Formula	System	Method	Remark	Result
hydroxylated α-Al2O3(1-102), with 4.1 terminal OH and 4.1 bridging OH per nm²	surface Al atom (bonded to 6 O; 1.7 Å below the adsorbate-free surface's top heavy atom) beside reacted HCl (split into Cl (on Al) and H (on O)), coverage 0.82 per nm²	PBEsol ΔSCF on r²SCAN+rVV10 geometries	its lab check passed, but had no case like this; other products may be lower	binding energy offset of the aluminum 2p3/2 photoemission peak from the substrate's own peak 0.25 eV
AlN (0001) face with adsorbed fluorine (F/top-layer Al atomic ratio = 0.75)	surface Al atom (bonded to 3 N, and to O of the adsorbate; 1.8 Å below the adsorbate-free surface's top heavy atom) beside intact adsorbed H2O, coverage 1.00 per nm²	HSE06 ΔSCF on r²SCAN+rVV10 geometries	its lab check passed, but had no case like this; the slab has an unscreened polarization field; the slab's own field lowers the top's lines by roughly 0.55 eV against the substrate's; a bond of the surface opens	binding energy offset of the aluminum 2p3/2 photoemission peak from the substrate's own peak 0.30 eV
adsorbate-free Al(111)	Al atom (bonded to O and 2 C) of intact adsorbed AlMe2(OiPr), coverage 0.91 per nm²	RPBE ΔSCF on r²SCAN+rVV10 geometries	not checked against measurements	core-level Al 2p3/2 binding-energy shift (relative to Al bonded to O and 2 C in gaseous AlMe2(OiPr), after adding the adsorbate-free surface's work function) -2.42 eV
β-Si₃N₄(0001) carrying 6.0 F nm⁻² and 6.0 NH nm⁻²	Al atom (bonded to 3 C, and to F of the surface) of intact adsorbed AlEt3, coverage 0.67 per nm²	PBEsol ΔSCF on r²SCAN+rVV10 geometries	not checked against measurements; at best metastable, as a reacted form is lower	Al 2p3/2 BE shift vs. Al bonded to 3 C in AlEt3(g) -1.28 eV
bare GaN(10-10)	Al atom (bonded to O and 2 C, and to N of the surface) of intact adsorbed AlMe2(OiPr), coverage 1.01 per nm²	PBEsol ΔSCF on r²SCAN+rVV10 geometries	not checked against measurements; at best metastable, as a reacted form is lower	EB(Al 2p3/2) − EB(Al 2p3/2 of gaseous AlMe2(OiPr), site bonded to O and 2 C) -1.93 eV
Ru(0001) with 1 ML of H in fcc sites	Al atom (bonded to 3 N, and to Ru of the surface) of intact adsorbed Al(NMe2)3, coverage 0.99 per nm²	r²SCAN ΔSCF on r²SCAN+rVV10 geometries	not checked against measurements; a bond of the surface opens	core-level Al 2p3/2 binding-energy shift (relative to Al bonded to 3 N in gaseous Al(NMe2)3, after adding the adsorbate-free surface's work function) -0.86 eV; initial-state part of the Al 2p3/2 shift (relative to Al bonded to 3 N in gaseous Al(NMe2)3, after adding the adsorbate-free surface's work function) 1.39 eV; final-state (screening) part of the Al 2p3/2 shift (relative to Al bonded to 3 N in gaseous Al(NMe2)3, after adding the adsorbate-free surface's work function) -2.25 eV
a-Ta₂O₅ functionalized with OH at 4.7 groups/nm²	Al atom (in C4H10AlO; bonded to O and C, and to 2 O of the surface) of the adsorbed product of the step O-H* + AlMe2(OiPr) → O-AlMe(OiPr)* + CH4, coverage 0.79 per nm²	PBEsol ΔSCF on r²SCAN+rVV10 geometries	not checked against measurements; one small patch, and a learned potential made the glass; the surface is metastable, as it has a lower form; the product may have lower forms	EB(Al 2p3/2) − EB(Al 2p3/2 of gaseous AlMe2(OiPr), site bonded to O and 2 C) -1.32 eV
hydroxylated h-La₂O₃(0001) with 10.0 OH nm⁻²	Al atom (in C2H6AlO; bonded to O and C, and to 2 O of the surface) of the adsorbed product of the step O-AlEt2* + H2O → O-AlEt(OH)* + C2H6 (earlier: AlEt3 monomer binds at O-H and loses Et as C2H6), coverage 0.83 per nm²	PBEsol ΔSCF on r²SCAN+rVV10 geometries	not checked against measurements; one of several forms of this termination; the surface is metastable, as it has a lower form; the product may have lower forms; a little less sure, as it converged slowly	Al 2p3/2 BE shift vs. Al bonded to 3 C in AlEt3(g) -2.08 eV
adsorbate-free W(110)	Al atom (bonded to O and 2 C, and to 2 W of the surface) of intact adsorbed AlMe2(OiPr), coverage 0.88 per nm²	r²SCAN ΔSCF on r²SCAN+rVV10 geometries	not checked against measurements; at best metastable, as a reacted form is lower	core-level Al 2p3/2 binding-energy shift (relative to Al bonded to O and 2 C in gaseous AlMe2(OiPr), after adding the adsorbate-free surface's work function) -1.82 eV; initial-state part of the Al 2p3/2 shift (relative to Al bonded to O and 2 C in gaseous AlMe2(OiPr), after adding the adsorbate-free surface's work function) 1.00 eV; final-state (screening) part of the Al 2p3/2 shift (relative to Al bonded to O and 2 C in gaseous AlMe2(OiPr), after adding the adsorbate-free surface's work function) -2.82 eV
adsorbate-free Ir(111)	Al atom (bonded to 3 N, and to Ir of the surface) of intact adsorbed Al(NMe2)3, coverage 0.98 per nm²	RPBE ΔSCF on r²SCAN+rVV10 geometries	not checked against measurements	core-level Al 2p3/2 binding-energy shift (relative to Al bonded to 3 N in gaseous Al(NMe2)3, after adding the adsorbate-free surface's work function) -0.73 eV
bare Ge(100), with buckled dimers (p(2×2))	Al atom (in CH3Al; bonded to C, and to 3 Ge of the surface) of the adsorbed product of the step AlMe2* → AlMe* + Me* (earlier: AlMe3 monomer dissociates at its bond to Me), coverage 0.78 per nm²	HSE06 ΔSCF on r²SCAN+rVV10 geometries	not checked against measurements; the product may have lower forms	Al 2p3/2 core-level shift vs. Al bonded to 3 C in gas-phase Al(CH3)3 -1.47 eV